LDA run on rhombohedral ordered Sn₁.₅Ge₁.₅N₄ [R3̄m, No. 166], neutral antisite tin on the germanium sublattice, 28-atom cell, chemical potentials of the pure elements (remark: doubtful: it includes the strain energy of another functional's geometry) finished: defect formation enthalpy ΔHf = 0.54 eV
r²SCAN+SOC run on trigonal Ge₂PbSi [P3m1, No. 156], neutral antisite lead on the germanium sublattice (next to 3 Ge and 1 Si), 36-atom cell, chemical potentials of the pure elements (remark: doubtful: it includes the strain energy of another functional's geometry) finished: defect formation enthalpy ΔHf = 0.48 eV
LDA run on Al2O3 [R3m], neutral O vacancy (site 1 of 3), 35-atom cell, O-rich (remark: doubtful: it includes the strain energy of another functional's geometry) finished: defect formation enthalpy ΔHf = 6.42 eV
PBE+D3(BJ) run on CdHgSTe [R3m], neutral Hg vacancy, 28-atom cell, from the pure elements (remark: doubtful: it includes the strain energy of another functional's geometry) finished: defect formation enthalpy ΔHf = 1.99 eV
LDA run on monoclinic InO₇ScSi₂ [C2, No. 5], neutral native silicon interstitial, 33-atom cell, chemical potentials of the pure elements (remark: doubtful: it includes the strain energy of another functional's geometry) finished: defect formation enthalpy ΔHf = 2.83 eV
MACE-MPA-0 (machine-learned potential) run on monoclinic ordered BeHf₀.₂₅Ti₀.₇₅Si [P2/m, No. 10], neutral vacancy on the silicon sublattice (site 2 of 2), 24-atom cell, chemical potentials of the pure elements finished: defect formation enthalpy ΔHf = 2.55 eV
PBE+D3(BJ) run on rhombohedral ordered AlAs₀.₅Sb₀.₅ [R3m, No. 160], neutral vacancy on the arsenic sublattice, 28-atom cell, chemical potentials of the pure elements (remark: doubtful: it includes the strain energy of another functional's geometry) finished: defect formation enthalpy ΔHf = 3.85 eV
MACE-MPA-0 (machine-learned potential) run on NaBi [P4/mmm], neutral Bi interstitial, 32-atom cell, Bi-rich finished: defect formation enthalpy ΔHf = 1.69 eV
PBEsol run on WB4 [Immm], neutral B vacancy, 40-atom cell, W-rich finished: defect formation enthalpy ΔHf = 2.21 eV
MACE-MPA-0+D3(BJ) (machine-learned potential) run on hexagonal STeW [P6̄m2, No. 187], neutral antisite tellurium on the tungsten sublattice (next to 6 S), 24-atom cell, chemical potentials of the pure elements finished: defect formation enthalpy ΔHf = 3.61 eV
MACE-MPA-0 (machine-learned potential) run on hexagonal As₃GaTi₂ [P6̄m2, No. 187], neutral vacancy on the arsenic sublattice (6-fold site), 24-atom cell, chemical potentials of the pure elements (remark: doubtful: it relaxed to a cell whose proportions differ from the given one's by over 8%) finished: defect formation enthalpy ΔHf = 3.05 eV
MACE-MPA-0 (machine-learned potential) run on monoclinic ordered Mg₀.₃₇₅Cd₀.₁₂₅Zn₀.₅O [Pm, No. 6], neutral vacancy on the oxygen sublattice (site 4 of 6), 32-atom cell, chemical potentials of the pure elements finished: defect formation enthalpy ΔHf = 4.11 eV
PBE run on monoclinic Al₂As₄BGa [Pm, No. 6], neutral vacancy on the gallium sublattice, 32-atom cell, chemical potentials of the pure elements finished: defect formation enthalpy ΔHf = 2.71 eV
PBEsol run on D023 Al₃Zr, neutral carbon interstitial defect, supercell of 40 atoms, under aluminum-rich conditions finished: defect formation enthalpy ΔHf = 1.41 eV
PBEsol run on tetragonal AgSb₃Ta₂ [P4̄m2, No. 115], neutral vacancy on the antimony sublattice (5-fold site), 24-atom cell, chemical potentials of the pure elements finished: defect formation enthalpy ΔHf = 3.78 eV
r²SCAN run on MoS₆W₂, neutral vacancy on the molybdenum sublattice in a sheet, 36-atom cell, chemical potentials of the pure elements finished: defect formation enthalpy ΔHf = 7.00 eV